{"compound": "Mg2NbO3", "space_group": "C2/m", "method": "DFT-r2SCAN", "volume [Å3/atom]": 9.7}